Computed values

compound; space group; case; theory; remark; result
an S vacancy with added Cl near the interface of amorphous Al2O3 on monolayer MoS2; -; 1.5 Å into the monolayer MoS2 from interface 1; TASK; "one site in one model; the same calculation in HSE06 missed its lab check"; defect level (+1/0) above the valence band edge of monolayer MoS₂ 1.63 eV
amorphous indium gallium zinc oxide with an atomic ratio of In:Ga:Zn = 4:1:1; -; "In atom (bonded to 5 O; 3.29 Å from the defect) at interstitial H (charge +1; as a hydroxyl; nearest metals In at 2.5 Å, In at 2.6 Å, In at 2.6 Å, In at 2.7 Å and Ga at 2.8 Å)"; LAK on r2SCAN geometries; "such values missed their lab check, which had only other elements; a learned potential made the glass"; ¹¹⁵In C_Q 182 MHz
free-standing slab model of the anatase (I41/amd) TiO₂ (101) surface containing 6 cation layers; -; 2×1 cell, bare, 1 Ba_Ti + 1 V_O per 39 Å² cell, dopants in the second cation layer; r2SCAN+rVV10; not checked against measurements; "solution energy (taking up rock-salt BaO and giving off rutile TiO2) 0.409 eV per Ba; change in vacuum-level discontinuity on dopant incorporation (surface near the dopants minus remote surface) 0.28 eV"
adsorbate-free Rh(111); -; "C atom (in C8H13Pt; bonded to 3 H and Pt; C-Pt 2.05 Å) of the adsorbed product of the step Pt(MeCp)Me3 → Pt(MeCp)Me2* + Me*, coverage 1.01 × 10¹⁴ cm⁻²"; r2SCAN ΔSCF on r2SCAN+rVV10 geometries; "its lab check passed, but had no case like this; the product may have lower forms; a charge-transfer final state, so the main line may lie higher"; C 1s core-level binding energy (CLBE, Fermi-level reference, aligned to one measured peak) 283.42 eV
4H-SiC; P63mc; Sc on Si's site next to interstitial C, on the quasi-cubic site of Si, net spin 0 μB at charge +1 and 1 μB at charge 0; HSE06; "from an extrapolated curve; such barriers missed their lab check, and real ones can be far lower"; "E_b,n (classical, CC diagram, q = +1 before capture) 0.34 eV; classical hole capture barrier at charge 0 from the configuration coordinate diagram 0.32 eV"
single Mn adatom at a close-packed step of Al(100); -; -; r2SCAN+rVV10; "this method missed its lab check on metal adatoms; the adatom is metastable, as it's lower once it enters or rearranges the surface"; E_ads at the step foot (vs. free atom, negative = bound) -2.942 eV
amorphous indium gallium zinc oxide with an atomic ratio of In:Ga:Zn = 2:1:3; -; "O atom (bonded to 1 In, 1 Ga and 2 Zn; 2.80 Å from the defect) at interstitial H (charge -1; as a hydroxyl; nearest metals Zn at 2.3 Å, Zn at 2.4 Å, Ga at 2.7 Å, Zn at 2.9 Å and Ga at 3.0 Å)"; HSE06 on r2SCAN geometries; "such values missed their lab check; a learned potential made the glass; it may ionize in a larger cell; metals trap two of the electrons, and in HSE06 such forms are almost never as stable as charge +1; the sign means little, as η is near 1"; ¹⁷O NMR quadrupolar coupling parameter C_Q -3.38 MHz
otherwise clean GaAs(111)A-2×2; -; "reaction AsH2C(CH3)3(g) + Cl* → AsHC(CH3)3* + HCl(g) (exchange with a surface group; the molecule's H atom bonds to the surface group's Cl atom, and the rest of the molecule stays on the surface) at a surface Ga atom, a neighbouring As bears H, 1.66 nm² cell"; rev-vdW-DF2//r2SCAN+rVV10; "not checked against measurements; the barrier may be largely the molecule's release from another site"; "activation barrier from the adsorbed state 1.40 eV; apparent activation energy (TS relative to the separated reactants) 0.58 eV; backward barrier from the adsorbed products 0.01 eV; effective energy barrier including the desorption step (largest climb from any state to any later state) 1.61 eV"
the reaction CHCHCHCHCH* → CHCHCH* + C2H2* on Al-terminated NiAl(100); -; -; RPBE//rev-vdW-DF2; not checked against measurements; ΔE_r (each adsorbed species calculated separately) -0.80 eV
wet-etch step in which aqueous HF₂⁻ breaks the Sn-O bond of the SnO₂ cluster model SnF₃-OSn(OH)₃; -; explicit solvation by 3 further H2O, 1 mol dm⁻³ etchant, mechanism in which the metal first coordinates the new ligand; r2SCAN-D4/SMD//B3LYP-D4; "this method missed its lab check; the metal has fewer neighbors than in many solids, so may react far more easily than its film; the metal may hold too few waters; ωB97M-V's barriers on metals are below measured ones; forms with a further bridge, which can be much lower, were left out"; "free energy of activation ΔG_act (25 °C, max. rise from reactants or any prior minimum) 80.2 kJ mol⁻¹; common logarithm of the transition-state theory (TST) rate per bond per second in 1 molar etchant at 25 °C -1.2"
adsorbed SiH₃SiH₂ on the Ni-terminated δ-phase Ni₂Si(100) slab (lattice parameters b < a < c) with a preadsorbed CO coverage of 5.7 nm⁻²; -; cell cross-section 1.05 nm^2; r2SCAN+rVV10//rev-vdW-DF2; "the same calculation in rev-vdW-DF2 missed its lab check on clean surfaces; the layer rearranges into a higher form than its reference, and a lower one may exist"; energy of formation from SiH₄(g) and H₂(g) -1.65 eV
Ti substituting for Sc at the coincidence interface of Al3Sc(111) with Si-terminated 3C-SiC(111); -; one solute atom per 1.16 nm², matched at 4:13 surface cells, rotated by 13.9°, SiC strained by 4.1% and 4.1%; r2SCAN; "this method missed its lab check; an idealized interface, with no sites tried inside the SiC; the conductor would break within itself first"; "Rice-Wang strengthening energy per solute atom (positive = strengthening, negative = embrittling), solute remaining on the Al₃Sc surface 0.57 eV; solute effect on work of separation, ΔW_sep per unit area, solute on the Al₃Sc cleavage surface 0.08 J/m²"
zircon-type HfSiO₄; -; La_Hf–V_O, charge -2, spin 1/2, about Cs symmetry, nucleus: La with 7 O at 2.32 to 2.62 Å, part of the defect, 3.41 Å from the atom with the most spin; DD-PBE0 on HSE06 geometries; -; local spin population from Voronoi analysis 0.162 electrons
hydroxyl-terminated hexagonal La₂O₃(0001) with a surface OH density of 10.0 nm⁻²; -; "Cl atom (in Cl3Ti; bonded to Ti, and to La of the surface; accepting 2 H bonds from O; one of 2 alike) of the adsorbed product of the step O-H* + TiCl4 → O-TiCl3* + HCl, coverage 0.83 × 10¹⁴ cm⁻²"; r2SCAN on r2SCAN+rVV10 geometries; "one of several forms of this termination; the surface is metastable, as it has a lower form; the product may have lower forms"; "Bader atomic charge q(Cl) in the electronic ground state -0.70 e; initial-state Cl 2p3/2 CLS range over like atoms (max − min) 0.17 eV"
θ-Al2O3; C2/m; N on O's site next to N on O's site, charge -1, spin 1/2, on the O site with 3 Al at a mean 1.79 Å and the O site with 3 Al at a mean 1.79 Å, about C2h symmetry, nucleus: O with 4 Al at 1.80 to 2.05 Å, 2.79 Å from the atom with the most spin, mean of 4 alike; HSE06; this charge is never the stable one; "¹⁷O principal hyperfine coupling constant (smallest in magnitude) 3.68 MHz; ¹⁷O A-tensor eigenvalue of intermediate magnitude 4.07 MHz; ¹⁷O principal hyperfine coupling constant (largest in magnitude) 4.16 MHz; core correction A_1c to the ¹⁷O Fermi-contact hyperfine coupling -0.18 MHz"
wurtzite GaN; P63mc; Mg on Ga's site next to interstitial F, charge -1, spin 1/2, about Cs symmetry, nucleus: Ga with 4 N at 1.94 to 1.95 Å, 4.15 Å from the atom with the most spin, mean of 2 alike; PBEsol on HSE06 geometries; the isotropic part lacks core polarization; "Fermi contact term for ⁶⁹Ga -2.43 MHz; Ga-69 dipolar hyperfine constant A_dip (A∥ = A_iso + 2A_dip) 2.23 MHz"
reaction Ir(cod)(Cp)* → Ir(cyclo[CCH2CH2CHCHCH2CH2CH])(Cp)* + H* on Ir(111) precovered with 7.4 O per nm²; -; 1.61 nm² cell, cod: 1,5-cyclooctadiene; harmonic transition-state theory on RPBE//rev-vdW-DF2; "the barrier may be too high, as the path starts above the reactants' lowest state; any barrier to entering the layer is left out; may be too fast, as any rise to the separated fragments isn't counted"; log10 of the probability of reaction per impinging gas molecule at 300 °C, provided the layer does not block it -21.6
MoBr₄* → MoBr₃* + Br* on Si-terminated Mo₃Si(110) with 7.4 Br nm⁻² preadsorbed; -; cell cross-section 1.35 nm^2; RPBE//rev-vdW-DF2; the reactant is unbound in this method, so this means little; E_a from the adsorbed reactant 4.69 eV
clean diamond(100) in the symmetric-dimer (2×1) structure; -; "surface C atom (bonded to 3 C, and to C of the adsorbate; 0.1 Å above the adsorbate-free surface's top heavy atom) beside reacted SiMe3Cl (split into C2H6ClSi (on C) and CH3 (on C)), coverage 0.99 × 10¹⁴ cm⁻²"; PBEsol ΔSCF on r2SCAN+rVV10 geometries; "its lab check passed, but had no case like this; other products may be lower"; "E_B(C 1s) (adsorbate-free surface E_vac = 0, calibrated to one experimental line) 290.77 eV; C 1s relative binding energy (substrate line set to zero) -0.29 eV"
reaction of H₃O⁺(aq) with the InAs model cluster InCl₂(H₂O)-AsH₂ that hydrolyzes the In–As bond; -; reactants plus 3 explicit H2O, etchant conc. 1 M, hydrolysis route; r2SCAN-D4/SMD//B3LYP-D4; "this method missed its lab check; the change with temperature is unreliable; the metal has fewer neighbors than in many solids, so may react far more easily than its film; the metal may hold too few waters; ωB97M-V's barriers on metals are below measured ones"; "common logarithm of the transition-state theory (TST) rate per bond per second in 1 molar etchant at 80 °C 2.2; common logarithm of the transition-state theory (TST) rate per bond per second in 1 molar etchant at 160 °C 2.4"
single germanium vacancy near the boundary between SiO₂ and (001) Si₀.₅Ge₀.₅ pseudomorphically strained to silicon; -; 4.9 Å from interface 2 on the Si₀.₅Ge₀.₅ side, at a site with 2 Ge and 2 Si nearest neighbours; HSE06; "one site in one model; a nearby site is lower; a lower state of another sort isn't counted; the defect moves or rebonds away from this site; not converged with the cell's size; this method missed its lab check"; "ε(-1/-2) − E_VBM, Si₀.₅Ge₀.₅ 0.49 eV; E_c − E(-1/-2), Si₀.₅Ge₀.₅ 0.25 eV; trap energy E_T − E_V for the -1/-2 transition, with respect to the a-SiO₂ valence band 5.17 eV; (-1/-2) charge transition level below the CBM of amorphous SiO₂ 2.30 eV"
amorphous In-Zn oxide (In:Zn = 1:3); -; defect-free; r2SCAN with semicore states; "such values missed their lab check; a learned potential made the glass"; "mean ¹⁷O QCC magnitude (C_Q, average of 7 quenched configurations) 2.43 MHz; smallest site-averaged ¹⁷O C_Q magnitude among 7 quenched models 2.32 MHz; average absolute oxygen-17 quadrupole coupling constant C_Q (largest of 7 quenched samples) 2.57 MHz; sample-to-sample 1σ of the mean ¹⁷O quadrupolar coupling strength C_Q, 7 quenched samples 0.11 MHz; average absolute ⁶⁷Zn quadrupole coupling constant C_Q over 7 quenched models 21.2 MHz; minimum mean magnitude of the ⁶⁷Zn nuclear quadrupole coupling constant C_Q over 7 quenched samples 19.5 MHz"
amorphous indium zinc oxide with an atomic In:Zn ratio of 1:2; -; "O atom (bonded to 1 In and 3 Zn; 3.23 Å from the defect) at interstitial H (charge +1; as a hydroxyl; nearest metals Zn at 2.5 Å, Zn at 2.6 Å, Zn at 2.6 Å, Zn at 2.7 Å and Zn at 2.9 Å)"; HSE06 on r2SCAN geometries; "such values missed their lab check; a learned potential made the glass"; ¹⁷O NMR quadrupolar coupling parameter C_Q -2.58 MHz
clean (110) surface of copper; -; etch step CH3F(g) → CH3 (on 2 Cu) + F (on 2 Cu) (CH3F breaking its C-F bond), 1.08 nm^2 surface supercell; r2SCAN+rVV10; "not checked against measurements; its electronic state is in doubt"; "intrinsic activation energy (relative to the adsorbed reactant) 1.13 eV; energy of the transition state relative to the isolated reactants 0.78 eV; reverse barrier 2.13 eV; overall barrier height, max(E_j − E_i) for state j after state i 1.13 eV"
β-Si₃N₄(0001) covered with NH₂ (6.0 nm⁻²) and NH (6.0 nm⁻²); -; "band of the Si-N stretch of NH2 bonded to Si (mixed with the rock of CH3 bonded to Si; one mode per cell) at the reacting site after the step N-H* + SiMe3Cl → N-SiMe3* + HCl, supercell cross-section 1.5 nm²"; PBEsol; "not checked against measurements; the product may have lower forms; rough, from few k-points"; per-cell infrared absorption intensity summed over x and y in the surface plane 170 km/mol
Co; Fm-3m; (3 -1 1) surface, unreconstructed, vicinal to (100); LDA on rescaled PBEsol geometries; not checked against measurements; work function Φ 4.9 eV
ordered In₀.₅Al₀.₅P; #115; Ti_Al; DD-RSH-CAM; this method missed its lab check; "q_max (stable charge states) 1 e; minimum stable charge state -1 e"
c-In₂O₃; -; Ga_In–V_O, lowest formation energy configuration for each q; HSE06; not checked against measurements; "shift of the defect formation energy on -1.5% hydrostatic volume change, q = +2, Fermi level pinned at the valence band maximum -81 meV; shift of the defect formation energy on +1.5% hydrostatic volume change, q = +2, Fermi level pinned at the valence band maximum 70 meV; formation energy shift for q = +2 at E_F = E_V under -2% in-plane biaxial strain on (001), energetically preferred orientation -78 meV; formation energy shift for q = +2 at E_F = E_V under +2% in-plane biaxial strain on (001), energetically preferred orientation 127 meV; strain-induced shift in formation energy for the lowest-energy defect orientation, uniaxial stress along [110], -1% strain, q = +2, E_F = E_VBM -38 meV; strain-induced shift in formation energy for the lowest-energy defect orientation, uniaxial stress along [110], +1% strain, q = +2, E_F = E_VBM -5 meV"
subsurface fluorine occupying an interstitial position in Al-terminated theta-CuAl₂(001); -; F coverage of 1.4 atoms/nm², most favorable site at most 2.15 Å beneath the surface; r2SCAN+rVV10 on rescaled rev-vdW-DF2 geometries; "the same calculation in rev-vdW-DF2 missed its lab check on pure metals; reference state: not fully relaxed"; E − E(F on surface) 1.49 eV
COOH adsorbed on Mo(110) with a precoverage of 2.7 N(CH₃)₂ nm⁻²; -; cell cross-section 1.12 nm^2; optB88-vdW//rev-vdW-DF2; the same calculation in rev-vdW-DF2 missed its lab check on clean surfaces; "formation energy relative to H₂O(g), CH₄(g) and H₂(g) 0.39 eV; change in adsorption energy relative to the clean surface (positive = weaker binding) -0.12 eV"
carbon substituting for oxygen together with added fluorine near the amorphous HfO₂/amorphous InGaZnO₄ interface; -; z = 6.1 Å into amorphous InGaZnO₄, with z = 0 at interface 1; HISS; "one site in one model; a metastable level in HSE06; includes a wider rearrangement of the stack; the same calculation in HSE06 missed its lab check"; trap energy E_T − E_V for the +4/+3 transition, with respect to the a-InGaZnO₄ valence band 1.22 eV
a-SiO₂ on monolayer MoS₂; -; "S atom (bonded to 3 Mo at 2.35 to 2.36 Å; 1.0 Å from the defect's centre; 1.6 Å into the monolayer MoS2 from the interface) at an S vacancy (charge 0; 1.5 Å into the monolayer MoS2 from the interface) in a stack"; r2SCAN ΔSCF on HSE06+D3(BJ) geometries; "atoms' shifts narrowly missed their lab check; one small model of the interface; includes a wider rearrangement of the stack; atoms move off their sites"; S 2p core-level binding energy shift, referenced to the mean line inside monolayer MoS₂ without the defect -0.10 eV